DFT-r2SCAN predicts that MgPt2Cu (Cmmm, orthorhombic) has a magnitude of e²qQ/h at the Cu site of 5.57 MHz and a frequency of the uppermost Cu NQR line of 2.79 MHz.